crystal  system  theory  remark  result
(CH3)3CNH2* dissociation to CH3C(CH2)(CH3)NH2* + H* at the (110) surface of molybdenum  -  RPBE//rev-vdW-DF2  not checked against measurements  ΔE_rxn (species adsorbed separately) -0.25 eV
a-HfO2 (6.7 OH/nm²)  reaction O-H* + Hf(OtBu)4 → O-Hf(OtBu)3* + tBuOH (Hf(OtBu)4 = tetrakis(tert-butoxo)hafnium) at a full inhibitor layer of butanethiol (bound by BuSH + OH* → C4H9S* + H2O; 3.3 per nm²), less one molecule per cell,, A = 1.19 nm² per cell  rev-vdW-DF2//r²SCAN+rVV10  not checked against measurements; one patch of a glass that a learned potential made; the separated products may be too high  reaction energy between isolated reactants and isolated products -0.48 eV